First-principles data

compound; system; theory; remark; result
reduced-density amorphous InGaZnO4 (ρ = 5.24 g cm⁻³); O atom (bonded to 2 In and 1 Zn at 1.89 to 2.06 Å), defect-free, quenched sample 3; r²SCAN; "such values missed their lab check; a learned potential made the glass"; "¹⁷O quadrupolar coupling constant C_Q 3.99 MHz; η (EFG) 0.08"
In-Ga-Zn oxide (amorphous, 2:2:1 metal atomic ratio); O atom (bonded to 2 In, 2 Ga and 1 Zn at 1.90 to 2.37 Å), defect-free, quenched sample 3; LAK on r2SCAN geometries; "such values missed their lab check; a learned potential made the glass"; ¹⁷O quadrupolar coupling constant C_Q -2.37 MHz
In-Ga-Zn oxide (amorphous, 4:2:3 metal atomic ratio); "O atom (bonded to 1 In, 1 Ga and 2 Zn; 3.08 Å from the defect) at interstitial H (charge -1; as a hydroxyl; nearest metals Ga at 2.4 Å, Zn at 2.6 Å, Zn at 2.8 Å, In at 2.9 Å and Ga at 3.0 Å)"; HSE06 on r2SCAN geometries; "such values missed their lab check; a learned potential made the glass; metals trap two of the electrons, and in HSE06 such forms are almost never as stable as charge +1; the sign means little, as η is near 1"; ¹⁷O quadrupolar coupling constant C_Q -2.16 MHz
In-Ga-Zn oxide (amorphous, 1:2:1 metal atomic ratio); O atom (bonded to 2 In, 1 Ga and 1 Zn at 1.99 to 2.22 Å), defect-free, quenched sample 4; r²SCAN; "such values missed their lab check; a learned potential made the glass"; "¹⁷O quadrupolar coupling constant C_Q -2.00 MHz; η (EFG) 0.59"
amorphous-phase Ga2O3; O atom (bonded to 3 Ga at 1.84 to 1.97 Å), defect-free, quenched sample 4; HSE06 on r2SCAN geometries; "such values missed their lab check; a learned potential made the glass"; ¹⁷O quadrupolar coupling constant C_Q 4.89 MHz
amorphous In-Ga oxide (In:Ga = 1:5); "O atom (bonded to 3 Ga; 3.26 Å from the defect) at an O vacancy holding one H (charge -1; as H on metal; the missing O was bonded to 1 In and 3 Ga; nearest metals Ga at 1.5 Å, Ga at 2.1 Å, Ga at 2.1 Å, In at 2.3 Å and In at 3.5 Å)"; LAK on r2SCAN geometries; "such values missed their lab check; a learned potential made the glass; metals trap two of the electrons, and in HSE06 such forms are almost never as stable as charge +1"; ¹⁷O quadrupolar coupling constant C_Q 4.90 MHz
amorphous Ga-Zn oxide (Ga:Zn = 5:1); "O atom (bonded to 3 Ga; 3.60 Å from the defect) at interstitial H (charge +1; as a hydroxyl; nearest metals Ga at 2.5 Å, Ga at 2.5 Å, Zn at 2.6 Å, Zn at 2.9 Å and Ga at 3.1 Å)"; HSE06 on r2SCAN geometries; "such values missed their lab check; a learned potential made the glass"; ¹⁷O quadrupolar coupling constant C_Q 5.43 MHz
amorphous In-Zn oxide (In:Zn = 1:1); O atom (bonded to 2 In and 2 Zn at 2.02 to 2.18 Å), defect-free, quenched sample 4; HSE06 on r2SCAN geometries; "such values missed their lab check; a learned potential made the glass"; ¹⁷O quadrupolar coupling constant C_Q -2.58 MHz
In-Ga-O in the amorphous phase (In:Ga at. ratio 3:1); O atom (bonded to 1 In and 2 Ga at 1.86 to 2.43 Å), defect-free, quenched sample 2; LAK on r2SCAN geometries; "such values missed their lab check; a learned potential made the glass"; ¹⁷O quadrupolar coupling constant C_Q 4.69 MHz
In-Ga-Zn oxide (amorphous, 3:1:1 metal atomic ratio); O atom (bonded to 1 In and 2 Ga at 1.81 to 2.11 Å), defect-free, quenched sample 3; LAK on r2SCAN geometries; "such values missed their lab check; a learned potential made the glass"; ¹⁷O quadrupolar coupling constant C_Q 4.56 MHz
In-Ga-Zn oxide (amorphous, 3:1:2 metal atomic ratio); O atom (bonded to 2 In and 1 Ga at 1.84 to 2.18 Å), defect-free, quenched sample 2; LAK on r2SCAN geometries; "such values missed their lab check; a learned potential made the glass"; ¹⁷O quadrupolar coupling constant C_Q 4.16 MHz
Ga-Zn-O in the amorphous phase (Ga:Zn at. ratio 1:1); "O atom (of a hydroxyl; neighbours Zn at 2.05 Å (which has 4 O), Zn at 2.05 Å (4 O), Ga at 2.19 Å (5 O); H at 0.977 Å; 0.98 Å from the defect) at interstitial H (charge +1; as a hydroxyl; nearest metals Zn at 2.4 Å, Zn at 2.4 Å, Zn at 2.5 Å, Ga at 2.6 Å and Ga at 2.7 Å)"; r²SCAN; "such values missed their lab check; a learned potential made the glass; includes a lasting rearrangement of the glass"; "¹⁷O quadrupolar coupling constant C_Q -5.29 MHz; η (EFG) 0.49"
amorphous In-Ga-Zn oxide (In:Ga:Zn = 2:1:3); "O atom (bonded to 1 In, 1 Ga and 2 Zn; 3.01 Å from the defect) at an O vacancy (charge +2; the missing O was bonded to 2 In, 1 Ga and 1 Zn; nearest metals In at 2.4 Å, In at 2.5 Å, Zn at 2.6 Å, Ga at 2.8 Å and Zn at 2.9 Å)"; HSE06 on r2SCAN geometries; "such values missed their lab check; a learned potential made the glass; the sign means little, as η is near 1"; ¹⁷O quadrupolar coupling constant C_Q -1.54 MHz
In-Ga-Zn oxide (amorphous, 1:1:4 metal atomic ratio); "O atom (bonded to 1 Ga and 2 Zn; 3.02 Å from the defect) at an O vacancy (charge +2; the missing O was bonded to 2 Ga and 1 Zn; nearest metals Zn at 2.6 Å, Ga at 3.0 Å, Zn at 3.1 Å, Ga at 3.1 Å and In at 3.1 Å)"; LAK on r2SCAN geometries; "such values missed their lab check; a learned potential made the glass; includes a lasting rearrangement of the glass"; ¹⁷O quadrupolar coupling constant C_Q 4.55 MHz
In-Ga-Zn oxide (amorphous, 2:1:2 metal atomic ratio); O atom (bonded to 2 Ga and 1 Zn at 1.87 to 2.05 Å), defect-free, quenched sample 2; LAK on r2SCAN geometries; "such values missed their lab check; a learned potential made the glass"; ¹⁷O quadrupolar coupling constant C_Q 4.12 MHz
In-Ga-Zn oxide (amorphous, 3:2:1 metal atomic ratio); "O atom (bonded to 3 In and 1 Zn; 3.50 Å from the defect) at interstitial H (charge -1; as a hydroxyl; nearest metals Zn at 2.3 Å, Ga at 2.5 Å, In at 2.7 Å, In at 2.7 Å and In at 2.7 Å)"; r²SCAN; "such values missed their lab check; a learned potential made the glass; it may ionize in a larger cell; metals trap two of the electrons, and in HSE06 such forms are almost never as stable as charge +1; includes a lasting rearrangement of the glass"; "¹⁷O quadrupolar coupling constant C_Q -1.11 MHz; η (EFG) 0.69"
amorphous In-Ga oxide (In:Ga = 1:1); "O atom (bonded to 2 In and 1 Ga; 3.24 Å from the defect) at interstitial H (charge +1; as a hydroxyl; nearest metals In at 2.7 Å, In at 2.7 Å, In at 2.9 Å, Ga at 2.9 Å and In at 3.0 Å)"; HSE06 on r2SCAN geometries; "such values missed their lab check; a learned potential made the glass"; ¹⁷O quadrupolar coupling constant C_Q 5.45 MHz
In-Ga-Zn oxide (amorphous, 5:1:6 metal atomic ratio); "O atom (bonded to 1 Ga and 3 Zn; 3.42 Å from the defect) at interstitial H (charge -1; as a hydroxyl; nearest metals In at 2.6 Å, In at 2.7 Å, In at 2.7 Å, Zn at 2.8 Å and Ga at 2.9 Å)"; HSE06 on r2SCAN geometries; "such values missed their lab check; a learned potential made the glass; metals trap two of the electrons, and in HSE06 such forms are almost never as stable as charge +1; includes a lasting rearrangement of the glass"; ¹⁷O quadrupolar coupling constant C_Q 4.91 MHz
amorphous In-Ga-Zn oxide (In:Ga:Zn = 1:3:2); O atom (bonded to 1 In, 1 Ga and 1 Zn at 1.84 to 2.05 Å), defect-free, quenched sample 5; r²SCAN; "such values missed their lab check; a learned potential made the glass; the sign means little, as η is near 1"; "¹⁷O quadrupolar coupling constant C_Q 4.63 MHz; η (EFG) 0.90"
amorphous In-Ga-Zn oxide (In:Ga:Zn = 1:1:2); "O atom (bonded to 2 In, 1 Ga and 1 Zn; 3.78 Å from the defect) at interstitial H (charge -1; as H on metal; nearest metals Zn at 1.8 Å, In at 1.9 Å, Zn at 2.9 Å, Ga at 3.0 Å and Zn at 3.2 Å)"; LAK on r2SCAN geometries; "such values missed their lab check; a learned potential made the glass; usually not the lowest form at this charge; the sign means little, as η is near 1"; ¹⁷O quadrupolar coupling constant C_Q -3.39 MHz
In-Ga-Zn oxide (amorphous, 2:1:1 metal atomic ratio); O atom (bonded to 1 Ga and 2 Zn at 1.83 to 1.96 Å), defect-free, quenched sample 7; r2SCAN with semicore states; "such values missed their lab check; a learned potential made the glass"; ¹⁷O quadrupolar coupling constant C_Q 5.34 MHz
In-Zn-O in the amorphous phase (In:Zn at. ratio 1:3); "O atom (bonded to 1 In and 3 Zn; 3.56 Å from the defect) at an O vacancy holding one H (charge +1; as H on metal; the missing O was bonded to 1 In and 3 Zn; nearest metals In at 1.9 Å, Zn at 2.0 Å, Zn at 2.0 Å, Zn at 2.3 Å and Zn at 3.4 Å)"; LAK on r2SCAN geometries; "such values missed their lab check; a learned potential made the glass; includes a lasting rearrangement of the glass"; ¹⁷O quadrupolar coupling constant C_Q 4.02 MHz
amorphous Ga-Zn oxide (Ga:Zn = 1:5); "O atom (of a hydroxyl; neighbours Zn at 1.99 Å (which has 4 O), Zn at 2.09 Å (4 O), Zn at 2.10 Å (4 O); H at 0.968 Å; 0.97 Å from the defect) at interstitial H (charge +1; as a hydroxyl; nearest metals Zn at 2.4 Å, Zn at 2.6 Å, Zn at 2.6 Å, Zn at 3.0 Å and Ga at 3.0 Å)"; HSE06 on r2SCAN geometries; "such values missed their lab check; a learned potential made the glass"; "¹⁷O quadrupolar coupling constant C_Q -6.72 MHz; η (EFG) 0.13"
amorphous-phase In2O3; "O atom (bonded to 3 In; 2.82 Å from the defect) at an O vacancy holding one H (charge +1; as H on metal; the missing O was bonded to 3 In; nearest metals In at 2.3 Å, In at 2.7 Å, In at 2.8 Å, In at 2.8 Å and In at 3.6 Å)"; r²SCAN; "such values missed their lab check; a learned potential made the glass"; "¹⁷O quadrupolar coupling constant C_Q 5.14 MHz; η (EFG) 0.35"